Relaxed structures from a DFT study of interstitial K near the interface of SiO2 on Si3N4

They can include metastable forms and reference structures, such as a clean host or a free molecule. Learned potentials proposed many of the starting structures, and made any amorphous part.

A periodic cell (H11KN81O75Si97, charge +1), relaxed in HSE06:
265
Lattice="11.3 0 0 0 11.3 0 0.0291 0.0511 25.4063" pbc="T T T"
Si 1.062 7.958 0.021
O 6.306 10.15 0.153
O 9.017 5.894 0.337
Si 6.866 8.631 0.253
Si 3.227 9.736 0.332
O 10.497 10.597 0.334
N 1.791 6.478 0.366
N 10.714 7.855 0.404
Si 9.635 2.253 0.72
O 4.994 5.914 0.799
N 4.191 8.368 0.83
N 1.681 9.284 0.899
O 11.086 2.95 0.959
Si 1.152 2.023 1.086
Si 6.114 4.787 1.115
N 3.784 11.149 1.106
N 8.306 3.105 1.31
Si 5.515 10.916 1.303
Si 3.473 3.824 1.352
Si 10.004 6.609 1.42
N 6.27 1.044 1.635
O 2.558 2.532 1.698
N 5.082 3.511 1.749
N 9.259 0.872 1.835
N 6.631 7.964 1.831
Si 10.618 11.135 1.907
N 11.2 5.508 2.009
Si 1.52 6.135 1.993
Si 7.774 1.606 2.094
N 0.677 0.879 2.23
N 2.706 4.96 2.349
N 7.117 5.286 2.432
Si 5.039 8.419 2.394
Si 1.31 9.2 2.603
Si 5.519 2.154 2.748
Si 8.039 3.898 2.827
N 5.212 10.057 2.813
N 9.149 7.111 2.893
N 10.982 9.766 2.853
Si 3.763 11.022 2.908
Si 7.393 6.925 2.966
H 10.269 9.057 2.981
N 1.473 7.546 3.089
N 7.076 2.553 3.426
Si 10.979 4.616 3.473
H 3.62 6.893 3.48
N 2.389 10.185 3.529
N 4.311 1.263 3.651
N 0.873 3.42 3.748
N 4.408 7.483 3.695
Si 0.708 1.689 3.85
N 9.493 3.844 3.755
Si 2.377 4.234 3.866
H 9.736 1.895 4.136
N 10.46 1.268 4.45
Si 9.655 6.717 4.539
N 11.161 5.996 4.644
N 6.822 7.383 4.581
N 2.416 5.664 4.739
Si 1.345 6.915 4.743
N 1.962 1.137 4.913
N 3.429 3.52 5.004
Si 3.524 1.858 5.125
N 8.43 5.558 5.1
Si 1.895 10.713 5.121
H 7.419 2.461 5.22
Si 5.242 7.2 5.172
Si 9.026 4.029 5.477
N 0.325 10.404 5.678
Si 10.28 0.299 5.789
N 9.264 7.776 5.844
Si 7.784 6.85 5.924
N 8.067 2.712 5.973
Si 3.31 4.985 5.972
N 4.872 5.656 6.021
N 1.859 7.691 6.224
N 3.074 10.134 6.249
N 8.919 10.672 6.278
H 10.822 5.037 6.403
H 5.554 10.661 6.428
N 5.063 8.266 6.561
N 4.18 1.525 6.693
N 10.154 4.33 6.68
Si 3.356 8.516 6.811
Si 9.294 9.078 6.902
Si 4.285 11.122 6.981
N 10.731 0.843 7.322
N 2.285 5.161 7.379
Si 5.796 5.262 7.437
N 7.003 6.547 7.395
Si 0.351 10.63 7.389
Si 7.471 2.482 7.564
N 6.065 3.535 7.656
N 7.693 9.152 7.739
Si 1.835 6.783 7.755
Si 7.978 10.887 7.753
N 6.795 0.862 7.922
Si 6.328 8.126 7.858
N 10.758 9.272 7.954
N 1.631 0.2 8.144
Si 4.68 2.539 8.098
N 0.586 3.152 8.27
Si 10.252 3.791 8.263
N 3.17 7.682 8.335
Si 0.534 1.488 8.415
N 8.931 2.705 8.514
Si 1.959 4.055 8.637
N 4.215 10.835 8.705
N 3.267 3.077 8.886
N 4.909 5.535 8.853
N 0.586 6.94 8.947
Si 5.664 0.362 9.243
N 8.879 11.152 9.189
Si 0.24 8.594 9.306
Si 4.305 7.006 9.448
Si 2.592 10.961 9.436
N 5.623 8.137 9.468
Si 9.412 1.447 9.587
N 10.223 4.85 9.608
H 5.281 4.975 9.611
N 5.096 1.849 9.713
N 1.691 9.539 9.867
N 11.092 1.257 9.972
N 1.715 4.824 10.168
H 9.386 4.807 10.168
Si 0.252 5.731 10.213
N 6.47 10.639 10.301
Si 3.565 2.287 10.42
N 2.409 0.985 10.67
Si 8.056 11.168 10.679
Si 5.876 9.128 10.848
N 10.909 8.67 10.898
N 8.444 1.565 10.981
N 3.871 6.483 11.039
H 8.803 7.028 11.053
Si 0.656 0.846 11.371
Si 2.934 5.013 11.354
Si 1.179 9.2 11.467
N 3.676 3.468 11.713
N 11.176 6.243 11.848
Si 9.979 7.527 11.777
O 7.058 8.734 11.925
N 4.482 9.159 11.918
N 8.714 10.746 12.232
Si 3.772 7.626 12.322
N 0.956 10.665 12.276
N 2.046 8.007 12.406
Si 9.088 1.158 12.49
N 10.793 1.577 12.594
O 2.243 5.409 12.783
O 5.614 4.731 12.945
Si 1.162 6.607 12.937
Si 7.448 9.929 13
N 6.099 11.051 13.037
Si 4.538 3.525 13.253
N 9.623 8.155 13.331
Si 4.623 10.23 13.316
H 10.185 8.978 13.523
O 3.275 11.108 13.52
O 5.418 2.232 13.593
O 8.05 1.628 13.672
N 4.664 7.044 13.762
Si 1.715 10.735 13.794
Si 6.019 5.956 13.92
O 7.464 6.747 13.904
Si 6.519 1.137 13.955
Si 0.123 1.864 14.13
O 1.185 3.07 14.196
O 0.849 6.873 14.519
Si 8.42 7.938 14.523
O 0.944 0.559 14.625
O 3.605 3.723 14.612
N 7.582 9.437 14.65
O 1.521 9.421 14.683
N 4.861 9.539 14.902
O 10.259 2.131 15.198
Si 4.527 7.913 15.248
O 6.212 5.16 15.333
Si 2.251 3.28 15.408
O 6.405 0.526 15.471
Si 1.542 8.015 15.454
Si 6.3 10.187 15.622
O 3.059 7.629 15.84
O 9.113 7.763 15.975
O 2.431 1.877 16.257
O 5.635 7.395 16.344
O 1.528 4.359 16.439
Si 6.337 5.969 16.719
Si 10.25 1.967 16.793
O 10.506 5.8 16.852
O 0.829 8.236 16.884
O 8.768 1.515 17.18
Si 9.298 6.792 17.244
O 6.182 9.958 17.24
O 0.103 0.962 17.288
Si 1.708 0.894 17.375
Si 0.209 4.649 17.367
O 7.824 6.105 17.361
O 10.568 3.36 17.51
O 1.985 10.57 17.493
O 5.48 5.119 17.754
Si 1.231 9.249 18.088
O 4.696 2.783 18.413
Si 7.98 1.774 18.549
O 7.289 3.237 18.592
Si 5.853 10.752 18.612
O 6.853 0.682 18.739
O 2.285 1.553 18.744
Si 5.818 3.903 18.739
O 9.671 7.515 18.675
O 11.112 9.708 18.74
O 4.4 0.142 18.764
O 0.613 5.045 18.875
Si 3.847 1.617 19.145
O 2.079 8.381 19.203
Si 9.989 8.863 19.528
O 9.046 1.503 19.731
O 8.58 9.586 19.795
O 6.046 9.812 19.932
O 5.763 4.623 20.183
O 3.818 6.536 20.217
Si 0.774 4.898 20.454
Si 2.497 7.449 20.471
O 3.939 2.057 20.7
O 1.867 3.757 20.718
O 1.295 6.394 20.917
Si 7.37 9.824 20.861
Si 4.838 5.592 21.078
O 10.618 8.772 21.061
Si 8.947 0.979 21.248
O 10.681 4.513 21.291
Si 3.16 3.202 21.521
O 7.667 11.298 21.519
O 10.244 0.09 21.629
O 2.84 8.422 21.733
O 4.002 4.515 21.958
O 5.765 6.533 21.986
O 7.289 8.676 22.01
O 8.943 2.386 22.06
Si 10.858 10.004 22.144
O 1.135 10.275 22.384
Si 10.042 3.5 22.459
O 2.667 2.463 22.843
K 10.618 6.752 22.774
Si 6.772 7.397 22.887
O 11.295 2.675 23.012
Si 2.205 9.215 22.979
O 8.048 6.452 23.293
O 10.163 9.435 23.496
Si 1.415 2.943 23.706
O 9.34 4.366 23.65
O 1.439 4.637 23.762
O 1.284 8.159 23.82
O 3.671 6.54 24.03
O 3.229 9.824 24.078
N 6.1 7.788 24.404
Si 8.287 5.318 24.463
Si 2.545 5.501 24.616
H 9.539 1.845 24.744
O 1.498 1.891 24.929
O 6.895 4.723 25.036
Si 9.957 9.285 25.106
O 3.334 4.22 25.204
Si 4.7 7.166 25.159
O 8.436 8.882 25.318

A periodic cell (H11KN81O75Si97, net moment 1 μB), relaxed in HSE06:
265
Lattice="11.3 0 0 0 11.3 0 0.0291 0.0511 25.4063" pbc="T T T"
Si 1.067 7.934 0.029
O 6.311 10.118 0.141
Si 6.874 8.601 0.25
O 9.023 5.882 0.332
Si 3.236 9.701 0.338
O 10.514 10.57 0.333
N 1.788 6.452 0.366
N 10.718 7.83 0.4
Si 9.647 2.224 0.721
O 5.009 5.879 0.787
N 4.202 8.331 0.818
O 11.1 2.923 0.938
N 1.693 9.248 0.912
Si 1.167 1.998 1.081
Si 6.128 4.755 1.119
N 3.796 11.111 1.105
N 8.323 3.08 1.313
Si 5.528 10.883 1.301
Si 3.479 3.81 1.37
Si 10.011 6.587 1.429
N 6.285 1.014 1.621
O 2.568 2.513 1.691
N 5.093 3.48 1.741
N 9.271 0.841 1.826
N 6.645 7.923 1.816
Si 10.637 11.108 1.912
N 11.202 5.483 2.011
Si 1.523 6.11 2.001
Si 7.786 1.577 2.093
N 0.69 0.855 2.22
N 2.716 4.956 2.356
N 7.131 5.259 2.432
Si 5.052 8.373 2.386
Si 1.327 9.152 2.626
Si 5.525 2.118 2.744
Si 8.05 3.871 2.835
N 5.229 10.009 2.799
N 9.162 7.099 2.893
N 10.999 9.733 2.852
Si 3.779 10.97 2.908
Si 7.407 6.902 2.976
H 10.278 9.037 3.002
N 1.5 7.498 3.11
N 7.085 2.52 3.42
Si 10.992 4.6 3.49
H 3.658 6.812 3.463
N 2.402 10.147 3.537
N 4.339 1.191 3.628
N 0.891 3.408 3.744
N 4.416 7.441 3.677
Si 0.721 1.68 3.842
N 9.499 3.833 3.767
Si 2.41 4.226 3.884
H 9.762 1.925 4.152
N 10.467 1.259 4.429
Si 9.676 6.715 4.547
N 11.177 5.977 4.646
N 6.826 7.395 4.571
N 2.455 5.583 4.843
Si 1.399 6.846 4.781
N 1.974 1.118 4.885
N 3.535 3.466 4.865
Si 3.547 1.823 5.077
N 8.433 5.569 5.088
Si 1.897 10.702 5.125
H 7.442 2.436 5.231
Si 5.241 7.175 5.167
Si 9.019 4.039 5.488
N 0.322 10.418 5.681
Si 10.279 0.313 5.788
N 9.275 7.786 5.84
Si 7.787 6.863 5.918
N 8.089 2.702 5.977
N 4.912 5.65 5.992
Si 3.408 4.799 6.085
N 1.851 7.702 6.224
N 3.067 10.139 6.264
N 8.919 10.685 6.276
H 10.81 5.057 6.432
N 5.056 8.262 6.548
H 5.539 10.651 6.452
N 4.168 1.528 6.657
N 10.123 4.367 6.704
Si 3.352 8.514 6.808
Si 9.294 9.092 6.899
Si 4.274 11.143 6.99
N 10.726 0.864 7.318
N 2.226 5.184 7.414
Si 5.804 5.266 7.418
N 7.014 6.571 7.392
Si 0.351 10.654 7.39
Si 7.466 2.493 7.572
N 6.119 3.569 7.666
N 7.692 9.167 7.734
Si 1.819 6.794 7.759
Si 6.324 8.139 7.843
Si 7.972 10.903 7.752
N 6.802 0.875 7.905
Si 4.562 2.733 7.96
N 10.753 9.299 7.958
N 1.62 0.229 8.153
N 0.531 3.18 8.302
Si 10.216 3.823 8.285
N 3.158 7.7 8.34
Si 0.519 1.516 8.418
N 8.926 2.715 8.529
Si 1.901 4.092 8.665
N 4.204 10.877 8.714
N 4.925 5.557 8.848
N 3.167 3.073 8.914
N 0.572 6.976 8.966
Si 5.642 0.458 9.216
N 8.868 11.165 9.197
Si 0.233 8.625 9.31
Si 4.301 7.02 9.437
Si 2.591 10.992 9.441
N 5.611 8.168 9.457
Si 9.409 1.458 9.591
N 10.182 4.902 9.619
H 5.305 4.998 9.602
N 5.077 1.947 9.653
N 1.684 9.569 9.875
N 11.086 1.261 9.981
N 1.665 4.846 10.209
H 9.35 4.848 10.187
Si 0.221 5.77 10.223
N 6.428 10.709 10.299
Si 3.563 2.307 10.402
N 2.413 0.988 10.696
Si 8.024 11.202 10.673
Si 5.849 9.183 10.819
N 10.899 8.706 10.905
N 8.437 1.591 10.986
N 3.855 6.5 11.034
H 8.788 7.073 11.058
Si 0.664 0.859 11.369
Si 2.909 5.03 11.358
Si 1.172 9.225 11.47
N 3.657 3.487 11.72
Si 9.968 7.567 11.778
N 11.152 6.278 11.865
O 7.03 8.773 11.903
N 4.463 9.186 11.915
N 8.691 10.769 12.228
Si 3.761 7.647 12.309
N 0.942 10.681 12.293
N 2.036 8.031 12.417
Si 9.079 1.173 12.488
N 10.784 1.589 12.6
O 2.234 5.439 12.798
O 5.613 4.749 12.939
Si 1.148 6.631 12.939
Si 7.427 9.951 12.987
N 6.079 11.073 13.05
Si 4.528 3.546 13.24
N 9.614 8.198 13.332
Si 4.604 10.249 13.313
H 10.147 9.043 13.502
O 3.261 11.129 13.543
O 5.413 2.26 13.605
O 8.044 1.641 13.681
N 4.662 7.064 13.755
Si 1.7 10.751 13.804
Si 6.016 5.977 13.906
O 7.462 6.77 13.895
Si 6.509 1.158 13.958
Si 0.114 1.877 14.129
O 1.183 3.078 14.195
O 0.833 6.891 14.526
Si 8.412 7.965 14.516
O 0.928 0.572 14.643
O 3.602 3.744 14.615
N 7.568 9.458 14.644
O 1.511 9.442 14.704
N 4.846 9.554 14.905
O 10.258 2.159 15.206
Si 4.519 7.926 15.241
O 6.217 5.18 15.32
Si 2.25 3.292 15.401
O 6.393 0.546 15.479
Si 1.535 8.027 15.454
Si 6.287 10.206 15.612
O 3.052 7.637 15.837
O 9.1 7.777 15.973
O 2.434 1.888 16.256
O 5.62 7.404 16.348
O 1.518 4.361 16.442
Si 6.33 5.98 16.708
Si 10.25 1.977 16.796
O 10.493 5.802 16.847
O 0.829 8.237 16.892
O 8.772 1.509 17.184
Si 9.289 6.801 17.235
O 6.185 9.965 17.234
O 0.104 0.974 17.293
Si 1.71 0.901 17.367
Si 0.2 4.655 17.367
O 7.815 6.117 17.362
O 10.559 3.367 17.527
O 1.983 10.576 17.495
O 5.482 5.111 17.738
Si 1.233 9.253 18.091
O 4.705 2.775 18.399
Si 7.984 1.769 18.552
O 7.296 3.234 18.591
Si 5.857 10.749 18.609
O 6.853 0.682 18.747
O 2.291 1.554 18.738
Si 5.823 3.899 18.725
O 9.67 7.518 18.669
O 11.115 9.712 18.747
O 4.403 0.136 18.764
O 0.607 5.056 18.874
Si 3.853 1.614 19.136
O 2.081 8.385 19.208
Si 9.993 8.86 19.529
O 9.049 1.493 19.734
O 8.584 9.586 19.794
O 6.052 9.806 19.929
O 5.762 4.619 20.168
O 3.818 6.532 20.208
Si 0.776 4.895 20.452
Si 2.499 7.446 20.472
O 3.948 2.058 20.69
O 1.873 3.754 20.703
O 1.299 6.389 20.919
Si 7.374 9.814 20.861
Si 4.84 5.587 21.068
O 10.618 8.756 21.06
Si 8.953 0.966 21.251
O 10.689 4.502 21.291
Si 3.163 3.197 21.512
O 7.67 11.288 21.522
O 10.248 0.072 21.629
O 2.847 8.411 21.736
O 4.006 4.51 21.947
O 5.772 6.526 21.969
O 7.298 8.659 22.003
O 8.953 2.374 22.061
Si 10.862 9.986 22.147
O 1.14 10.257 22.38
Si 10.055 3.486 22.463
O 2.673 2.451 22.829
K 10.63 6.733 22.799
Si 6.782 7.377 22.882
O 11.31 2.656 23.003
Si 2.208 9.198 22.987
O 8.053 6.422 23.28
O 10.17 9.416 23.496
Si 1.427 2.924 23.708
O 9.357 4.352 23.651
O 1.449 4.617 23.756
O 1.289 8.143 23.824
O 3.676 6.51 24.027
O 3.232 9.806 24.081
N 6.109 7.76 24.394
Si 8.295 5.298 24.466
Si 2.548 5.478 24.626
H 9.54 1.824 24.742
O 1.516 1.865 24.92
O 6.908 4.693 25.032
Si 9.966 9.262 25.111
O 3.33 4.197 25.215
Si 4.711 7.133 25.153
O 8.442 8.862 25.299
